NaI (sodium iodide) (P6<sub>3</sub>/mmc)
functional: r2SCAN, of the electrons alone, at long wavelengths
birefringence: 0.059
refractive index: 1.631
measured: NaI (Fm-3m): refractive index 1.85 (298 K, Tl-activated)

BaCuBSe3 (P21)
functional: HSE06, of the electrons alone, at long wavelengths
birefringence: 0.394
refractive index: 2.291

Li<sub>2</sub>Ta<sub>2</sub>OSF<sub>8</sub> (P4/n)
functional: r2SCANh, of the electrons alone, at long wavelengths
birefringence: 0.351
refractive index: 1.596

CuBe4O5 (C2)
functional: HSE06, on the structure from r2SCAN+U, of the electrons alone, at long wavelengths
birefringence: 0.082
refractive index: 1.881

LiGaTi<sub>2</sub>O<sub>6</sub> (lithium gallium titanium oxide) (Cm)
functional: r2SCAN, of the electrons alone, at long wavelengths
birefringence: 0.244
refractive index: 2.151

La<sub>2</sub>Bi<sub>4</sub>O<sub>9</sub> (lanthanum bismuth oxide) (C2)
functional: r2SCANh, of the electrons alone, at long wavelengths
birefringence: 0.080
refractive index: 2.277

LiVO3 (C2/c)
functional: r2SCAN, of the electrons alone, at long wavelengths
birefringence: 0.187
refractive index: 1.844

Li<sub>2</sub>VHO<sub>2</sub> (P-3m1)
functional: HSE06, on the structure from r2SCAN, of the electrons alone, at long wavelengths
birefringence: 0.305
refractive index: 2.048

BiNbO<sub>4</sub> (bismuth niobium oxide) (Pnna)
functional: r2SCANh, of the electrons alone, at long wavelengths
birefringence: 0.065
refractive index: 2.287

NdTiTaO<sub>6</sub> (neodymium titanium tantalum oxide) (P312)
functional: r2SCANh, of the electrons alone, at long wavelengths
birefringence: 0.209
refractive index: 2.081

LuGa(BO<sub>3</sub>)<sub>2</sub> (R-3)
functional: r2SCANh, of the electrons alone, at long wavelengths
birefringence: 0.078
refractive index: 1.805

NdTiNbO<sub>6</sub> (neodymium titanium niobium oxide) (P2<sub>1</sub>/c)
functional: r2SCANh, of the electrons alone, at long wavelengths
birefringence: 0.117
refractive index: 2.161

InGeSiP (Cc)
functional: r2SCAN, of the electrons alone, at long wavelengths
birefringence: 0.262
refractive index: 3.659

YAl<sub>3</sub>N<sub>4</sub> (yttrium aluminum nitride) (P6<sub>3</sub>mc)
functional: r2SCAN, of the electrons alone, at long wavelengths
birefringence: 0.040
refractive index: 2.213

Ti<sub>7</sub>SiO<sub>16</sub> (R32)
functional: r2SCANh, of the electrons alone, at long wavelengths
birefringence: 0.008
refractive index: 2.507

Zn<sub>2</sub>I<sub>5</sub>Cl (C2)
functional: r2SCANh, of the electrons alone, at long wavelengths
birefringence: 0.613
refractive index: 2.009